Al2PAs (Cm) was studied in r2SCAN, where its hole effective mass mh* harmonically averaged over directions equals 0.313 m0.
Ca2PbP2 (P-4m2, No. 115) was studied in PBE (remark: doubtful: the gap is so narrow that the bands may be inverted), where its hole effective mass mh* harmonically averaged over directions equals 0.387 m0.
Within vdW-DF-C09, Ta3NbO10 (Pm, No. 6) is found to have a hole effective mass mh* harmonically averaged over directions of 1.919 m0.
Within PBE, BaSrHf2O6 (P4/mmm, No. 123) ((001) in-plane biaxial strain of -2%) (remark: doubtful) is found to have a hole effective mass mh* harmonically averaged over directions of 1.257 m0.
Ti2N2O (Cc, No. 9) was studied in GLLB-SC, where its hole effective mass mh* harmonically averaged over directions equals 1.623 m0.
Within PBE+D3(BJ), AgAlS2 (P3m1) (+2% uniaxial strain along [1-100], other dimensions held) (remark: doubtful) is found to have a hole effective mass mh* harmonically averaged over directions of 0.789 m0.
smithsonite (ZnCO3) (R-3c, No. 167) (at 15 GPa) was studied in PBE, where its hole effective mass mh* harmonically averaged over directions equals 1.609 m0.
K2TaNbO6 (P4/mmm, No. 123) was studied in PBEsol (remark: doubtful), where its hole effective mass mh* harmonically averaged over directions equals 1.454 m0.
Within SCAN, Li2TiMoO6 (R3, No. 146) is found to have a hole effective mass mh* harmonically averaged over directions of 2.055 m0.
Pb7Bi4Se13 (C2/m, No. 12) was studied in LDA, where its hole effective mass mh* harmonically averaged over directions equals 1.108 m0.
Within LAK, SrAgSH (P4/nmm, No. 129) (constrained to the SrAgSF lattice) (remark: doubtful) is found to have a hole effective mass mh* harmonically averaged over directions of 1.175 m0.
Within r2SCAN, Ga2PAs (Pmn21) is found to have a hole effective mass mh* harmonically averaged over directions of 0.199 m0.
AgBF4 (Cmcm, No. 63) (constrained to the NaBF4 lattice) was studied in PBE (remark: doubtful), where its hole effective mass mh* harmonically averaged over directions equals 5.434 m0.
Mo4SSe7 (P3m1, No. 156) ((0001) in-plane biaxial strain of -1.5%) was studied in GLLB-SC, where its hole effective mass mh* harmonically averaged over directions equals 1.322 m0.
YBiAlN3 (Imm2, No. 44) (at 4 GPa) was studied in PBEsol, where its hole effective mass mh* harmonically averaged over directions equals 0.361 m0.
Within PBEsol, Y2Ga3N5 (I4/mmm, No. 139) (remark: doubtful) is found to have a hole effective mass mh* harmonically averaged over directions of 0.406 m0.
Within PBEsol, HfTi3O8 (C2/m) (+3% uniaxial strain along [010], other dimensions held) is found to have a hole effective mass mh* harmonically averaged over directions of 2.127 m0, a strain energy of 13.60 meV per atom and an axial stress under uniaxial loading (tensile positive) of 13.48 GPa.
Within PBE+D3(BJ), InGa3Te2Se2 (P3m1, No. 156) (remark: doubtful: the gap is so narrow that the bands may be inverted) is found to have a hole effective mass mh* harmonically averaged over directions of 0.115 m0.
Mg2CdHgTe4 (Cm, No. 8) ((001) in-plane biaxial strain of +1.5%, no out-of-plane cell relaxation) was studied in PBEsol, where its hole effective mass mh* harmonically averaged over directions equals 0.226 m0, its strain energy equals 3.923 meV per atom and its ⟨σ∥⟩ (tension positive) equals 1.231 GPa.
Within PBEsol, GeTiO3 (R-3) is found to have a hole effective mass mh* harmonically averaged over directions of 0.597 m0.
Cs3AuSe (P6_3/mmc, No. 194) was studied in r2SCAN, where its hole effective mass mh* harmonically averaged over directions equals 3.072 m0.
LiBaBi (P-6m2, No. 187) was studied in PBE (remark: doubtful), where its hole effective mass mh* harmonically averaged over directions equals 0.091 m0.
SrTiN2 (P4/nmm, No. 129) was studied in r2SCAN (remark: doubtful), where its hole effective mass mh* harmonically averaged over directions equals 0.437 m0.
Cs2Te3 (Cmc2_1, No. 36) ([100]–[010] shear strain: +0.75%) was studied in r2SCAN, where its hole effective mass mh* harmonically averaged over directions equals 1.280 m0, its strain energy equals 0.059 meV per atom and its shear component of the stress tensor equals 0.054 GPa.